Computed values

| Formula | Symmetry | System | Functional | Remark | Result |
|---|---|---|---|---|---|
| an O vacancy in amorphous In-Ga-Zn oxide (In:Ga:Zn = 10:1:1) | - | mean over samples | HSE06 + transition-state theory with r²SCAN prefactors | a learned potential made the glass; not checked against measurements | log₁₀(D / cm² s⁻¹) at 100 °C for EF = E_CBM, including trapping at q = 0 -19.8; log₁₀(D / cm² s⁻¹) at 200 °C for EF = E_CBM, including trapping at q = 0 -15.9; log₁₀(D / cm² s⁻¹) at 300 °C for EF = E_CBM, including trapping at q = 0 -13.5; log₁₀(D / cm² s⁻¹) at 400 °C for EF = E_CBM, including trapping at q = 0 -11.8 |
| O vacancy with one H inside, in amorphous InTaO (cation ratio In:Ta = 5:1) | - | - | HSE06 (relaxed in HSE06) | a learned potential made the glass; not checked against measurements; in r2SCAN it would probably ionise first at some sites | site-to-site standard deviation of the lowest H hopping barrier, metal-to-metal hops, q = +1 0.54 eV; site-to-site standard deviation of the minimum single-hop barrier from metal-bound H to a hydroxyl, q = +1 0.24 eV |
| C | Fd-3m | Au on C's site, charge +2, spin 1/2, about C3v symmetry | DFT-HSE06 | - | integrated spin density summed over all Au sites 0.16 electrons; integrated spin density summed over all C sites 0.84 electrons |
| the aqueous cleavage of the Si-O bond of Si(OH)F2-OSiH3 (a cluster model of SiO2) by HF | - | 4 further explicit waters, etchant at 1 mol/L, associative path | ωB97M-V/SMD//B3LYP-D4 | this method missed its lab check | Gibbs free energy of association of the separated reactants into the reactant complex at 25 °C 19.4 kJ mol⁻¹; G_rel of the Si–F bond-forming, H-transfer transition state TS1 (25 °C, zero at separated reactants) 37.6 kJ mol⁻¹; G_rel of the intermediate (adduct, 25 °C, separated reactants as reference) 4.2 kJ mol⁻¹; relative Gibbs energy of TS2 (Si-O cleavage and H transfer, 25 °C, separated reactants = 0) 30.9 kJ mol⁻¹; relative Gibbs energy of the post-reaction complex (25 °C, separated reactants as zero) 18.8 kJ mol⁻¹ |
| Al3Hf | I4/mmm | free-standing 0.63 nm diameter [001] nanowire, D022 structure, 16 atoms per repeat, as Al12Hf4 | DFT-r2SCAN | partly reconstructed from the ideal cut; magnetic here, unlike the bulk, perhaps spuriously | N(EF) (with broadening, EF within the gap) 0.0755 states/(eV atom) |
| subsurface interstitial F under the Rh(111) surface | - | the most weakly bound atom of an adsorbed layer of 5.3 F atoms/nm² (3 per cell), with the others left on the surface, most stable site 2.15 to 4.3 Å deep | r²SCAN+rVV10 on rescaled rev-vdW-DF2 geometries | the same calculation in rev-vdW-DF2 missed its lab check on pure metals; the slab may have a lower magnetic state; a host atom moved far off its site; metastable, as a structure with a displaced host atom lies lower | relative energy vs. surface F 4.79 eV |
| oxygen diffusion along the CSL heterointerface of Ru(0001) and Ti-terminated TiN(111) | - | 16:13 coincidence cell, rotation angle 13.9°, TiN strained by 0.3% and 0.3% | RPBE | the same calculation in r2SCAN missed its lab check; an idealized interface | interstitial O migration energy along [2-1-10] 1.50 eV; interstitial O migration energy along [01-10] 1.50 eV |
| ordered Hf0.5Zr0.5O2 | Pc | Hf-site W adjacent to H in an interstitial position, polar orthorhombic phase, Hf and Zr in alternate (001) planes, charge -1, C1 symmetry, local vibrational mode: the 2nd highest of 3 | HSE06 at r²SCAN's lattice | - | harmonic wavenumber ν̃ 1494 1/cm |
| (100) surface of body-centred tetragonal (P42/mnm) AlN | - | with H2O at Δμ = -1.5 eV (relative to the free molecule, 0 K), most stable termination located | r²SCAN+rVV10 | this method missed its lab check | surface energy 0.34 J/m² |
| amorphous In-Zn oxide (In:Zn = 2:1) | - | O atom (neighbours Zn at 1.92 Å (which has 4 O), Zn at 2.02 Å (5 O), In at 2.15 Å (5 O), In at 2.23 Å (6 O)), defect-free, quenched sample 7 | r²SCAN ΔSCF | not checked against measurements; a learned potential made the glass | O 1s core-level binding energy shift relative to the O average in the defect-free film 0.38 eV |
| iron cluster (n = 6) on a bare WC(0001) substrate with an tungsten-terminated surface | - | without surface reaction | r²SCAN+rVV10 | this method missed its lab check; a larger cell may hold a lower, longer shape; its magnetic state differs between methods | heaped or upright minus flat-lying energy difference 1.42 eV |
| tetragonal (P42/nmc) Hf0.5Zr0.5O2 with Y on 12.5% of the cation sites and compensating vacancies on 3.12% of the O sites | - | clamped to the polar phase's (001) plane at -2% biaxial strain, in its own lowest orientation, one quasi-random Hf14Zr14Y4O62 cell | HSE06 on r²SCAN+rVV10 geometries | the same calculation in r2SCAN+rVV10 missed its lab check | relative energy (polar Pca2_1 film = 0) -23.7 meV per formula unit |
| polar orthorhombic hafnium oxide | Pca21 | Hf-site La adjacent to Hf-site Ta, charge -1, spin 1/2, about C1 symmetry, nucleus: Hf with 7 O at 2.04 to 2.23 Å, 3.5 Å from the atom with the most spin | DD-PBE0 on HSE06 geometries | hardly checked against measurements for such a metal; the electron may be partly the host's own; the isotropic part lacks core polarization | Hf-177 isotropic HFCC 15.3 MHz; ¹⁷⁷Hf dipolar HFC A_dip (A∥ = A_iso + 2A_dip) -0.44 MHz |
| CH3N(CH2)CH3 on Al/Ru-terminated RuAl(110) | - | - | RPBE//rev-vdW-DF2 | the same calculation in rev-vdW-DF2 missed its lab check | formation energy relative to CH4(g), NH3(g) and H2(g) 3.53 eV |
| amorphous In-Ga-Zn-O (In:Ga:Zn = 2:1:1) | - | H atom (neighbours Zn at 1.66 Å (which has 4 O), In at 1.98 Å (5 O); nearest O at 2.42 and 2.48 Å) at an O vacancy holding one H (charge -1; as H on metal; the missing O was bonded to 1 In, 1 Ga and 1 Zn; nearest metals Ga at 1.5 Å, In at 1.8 Å, Zn at 2.1 Å, In at 3.6 Å and In at 3.6 Å) | DFT-r2SCAN | such values missed their lab check, which had only other elements; a learned potential made the glass; it may ionize in a larger cell; metals trap two of the electrons, and in HSE06 such forms are almost never as stable as charge +1 | ²H quadrupolar coupling constant (C_Q) 0.044 MHz; EFG asymmetry parameter η 0.49 |
| NH3 adsorbed on ethylbenzene-precovered Mo(321) (1.2 PhEt/nm²) | - | 1.67 nm² cell, PhEt: ethylbenzene | r²SCAN+rVV10//rev-vdW-DF2 | the same calculation in rev-vdW-DF2 missed its lab check on clean surfaces | adsorption energy, with more negative values meaning stronger binding -1.10 eV |
| HfSiO4 (hafnium silicate) | I41/amd | Hf-site Ti adjacent to an O monovacancy, charge -2, spin 1, about Cs symmetry, nucleus: O with 1 Si at 1.58 Å and 1 Hf at 1.99 Å, 2.89 Å from the atom with the most spin | r²SCAN on HSE06 geometries | in a test radical the isotropic part was over 25% off the all-electron value | isotropic hyperfine parameter a for ¹⁷O -4.54 MHz; A_dip(¹⁷O) (A∥ = A_iso + 2A_dip) -0.93 MHz |
| CH2CH2OH on Ru(0001) precovered with C8H12 (1,5-cyclooctadiene) at 1.3 per nm² | - | 1.59 nm² cell, cod: 1,5-cyclooctadiene | rev-vdW-DF2 | - | smallest bond length between C of the adsorbate and Ru of the surface 2.18 Å; smallest bond length between H of the adsorbate and Ru of the surface 1.97 Å; smallest bond length between O of the adsorbate and Ru of the surface 2.26 Å; largest C-H bond length inside the adsorbate 1.16 Å; d_C–C of the adsorbed species 1.52 Å; intra-adsorbate C–O bond length 1.45 Å |
| HfO2 on Si(001) | - | Si dangling bond (backed by three Si) (charge -1; 0.3 Å into the Si from the interface; nearest its centre are Si at 0.0 Å, Si at 2.4 Å and Si at 2.4 Å) in a stack | PBEsol on HSE06 geometries | atoms' shifts narrowly missed their lab check; one small model of the interface | initial-state Si 2p BE with the defect minus that without it, for one atom 4.1 Å from the defect center -0.19 eV; initial-state Hf 4f BE with the defect minus that without it, for one atom 4.1 Å from the defect center -0.09 eV |
| 4H-SiC | P63mc | Be on C's site, 4H polytype, charge +1, spin 3/2, on the quasi-cubic site of C, about C3v symmetry, nucleus: Si with 3 C at 1.87 Å and 1 Be at 2.10 Å, 2.1 Å from the atom with the most spin, mean of 3 alike | DFT-HSE06 | this charge is never the stable one; the isotropic part lacks core polarization | smallest-magnitude principal value of the ²⁹Si hyperfine tensor -17.7 MHz; middle principal silicon-29 HFC value by magnitude -17.8 MHz; ²⁹Si principal hyperfine coupling constant of largest magnitude -55.4 MHz |
| gas-phase dissociative electron attachment e⁻ + W(CO)5(SMe2) → W(CO)4(SMe2)⁻ + CO | - | - | r²SCAN-D4//ωB97X-D3(BJ) | not checked against measurements | thermochemical threshold Eth(0 K) 0.33 eV |
| silicon-I | - | substitutional Ge adjacent to a Si self-interstitial, total magnetic moment 0 μB for q = +2 and 1 μB for q = +1 | DD-r²SCAN | one charge is never the lowest (negative U); the carrier changes its orbital on the way; such barriers missed their lab check, and real ones can be far lower | classical activation energy for hole capture at charge +1, from the CC diagram 0.04 eV; activation barrier for capture of a hole at charge +1, Marcus model 0.09 eV |
| Fe-for-N substitution in a suspended h-BN monolayer | - | - | r²SCAN+rVV10 | depends on the cell's size; not checked against measurements | formation energy when neutral (from bcc Fe and N2 gas) 9.04 eV |
| amorphous In-Ga-Zn-O (In:Ga:Zn = 3:1:1) | - | In atom (neighbours O at 2.04, 2.05, 2.09, 2.10 and 2.45 Å; nearest metal Ga at 2.92 Å; 2.27 Å from the defect) at an O vacancy (charge +2; the missing O was bonded to 2 In and 1 Ga; nearest metals Ga at 1.7 Å, In at 2.1 Å, In at 2.3 Å, In at 3.2 Å and Ga at 3.3 Å) | LAK ΔSCF on r²SCAN geometries | not checked against measurements; a learned potential made the glass; without the cell's charged background, about 0.2 eV higher per unit of positive charge | In 3d core-level binding energy shift relative to the In average in the defect-free film 0.35 eV |